First-principles data

When Al-doped rutile TiO₂ with 2 Al replacing Ti and 1 O vacancy per 12 formula units (one quasi-random cell, stress-free, space group P1, the ideal rutile cell's axes a ≤ b, single domain at 0 K and fixed strain) is calculated with PBEsol (remark: the same calculation in r2SCAN+rVV10 missed its lab check; the cell is polar, so this may be a frozen ferroelectric's response; undoped rutile TiO2 comes out much too soft), the average total (electronic + ionic) dielectric constant is 183, the static dielectric constant along a is 167, the static permittivity εb is 171 and the total (ionic + electronic) dielectric constant in the c direction is 209.
We ran r²SCAN+rVV10 with PBEsol's Born charges and ε∞ on perovskite SrZrO3 ((001) film at -3% biaxial strain, space group P21/m, pseudocubic axes a ≤ b, single domain at 0 K and fixed strain) (remark: not checked against measurements) and found that its average total (electronic + ionic) dielectric constant is 37.0, its out-of-plane static dielectric constant is 54.7, its static dielectric constant along a is 27.3, its static permittivity εb is 28.9 and its total (ionic + electronic) dielectric constant in the c direction is 54.7.
We ran r2SCAN on polar orthorhombic (Pca21) ZrO2 with Ba on 3.12% of the cation sites and compensating vacancies on 1.56% of the O sites ((001) film at -1% biaxial strain, one quasi-random Zr31BaO63 cell) (remark: not checked against measurements) and found that its mean static dielectric constant at fixed strain is 25.1, its out-of-plane static relative permittivity of the film, strain-clamped is 27.8, its tr(ε∞)/3 is 5.01, its clamped static relative permittivity along a (long axis) is 21.7, its εb at fixed strain (static) is 25.8 and its εcc(0) at fixed strain, c being the polar axis is 27.8.
When Pca2_1 ZrO₂:(Y,Ga) with 3.12% Y and 3.12% Ga on the cation sublattice and 1.56% charge-compensating V_O on the O sublattice (stress-free, one quasi-random Zr30YGaO63 cell) is calculated with r²SCAN+rVV10, the mean static dielectric constant at fixed strain is 26.3, the clamped static relative permittivity along a (long axis) is 21.5, the εb at fixed strain (static) is 26.8 and the εcc(0) at fixed strain, c being the polar axis is 30.4.